First-principles data

Q: What does DFT-HSE06 give for monoclinic vanadium gallium oxide V$_7$Ga$_2$O$_6$ [C2/m] (using the Ti$_7$Ga$_2$O$_6$ cell parameters)?
A: The net magnetic moment is 0.95 μB per atom.

Q: What does PET-OMat-S (machine-learned potential) give for monoclinic Pb$_2$Cd$_4$Se$_3$Te$_3$ [Cm]?
A: The volume is 35.4 Å³ per atom.

Q: What does PET-MAD-S 1.6 (machine-learned potential) give for orthorhombic titanium iridium silicide TiIrSi [Pnma]?
A: The formation energy is -1.10 eV per atom.

Task: estimate the HSE12s result for orthorhombic K$_3$NbO$_2$SeS [Cmm2] (remark: doubtful: it includes the strain energy of another functional's geometry).
Answer: energy relative to the Cm order 1.883 meV/atom